Simulation summary

HSEsol run on Zn4SSe3 (R3m) finished: theoretical E_gap = 2.42 eV
DFT (PBEsol) run on cubic nickel orthotitanate (Fd-3m) finished: theoretical E_gap = 0.64 eV
DFT (r2SCAN) run on rokühnite (H₄FeO₂Cl₂) finished: theoretical E_gap = 0.00 eV
PBE+D3(BJ) run on trigonal ZnGePAs (P3m1) finished: theoretical E_gap = 0.00 eV
DFT (r2SCAN) run on fluorite-type cobalt disilicide (Fm-3m), +1.6% (001) biaxial strain finished: theoretical E_gap = 0.00 eV
PBE0@PBE run on zinc-blende Si₀.₅Ge₀.₅ finished: theoretical E_gap = 1.69 eV [observed: Si0.5Ge0.5 (alloy, amorphous): optical gap 1.45 eV (film, hydrogenated a-Si,Ge:H, about 50 at.% Ge, glow discharge, Tauc plot)]
DFT (LDA) run on orthorhombic silicon disulfide, under 8 GPa pressure finished: theoretical E_gap = 1.90 eV
DFT (LDA) run on 2H-silicon carbide, uniaxial [1-100] strain of -1% finished: theoretical E_gap = 2.03 eV [observed: unstrained SiC (2H, P63mc): band gap 3.2 eV]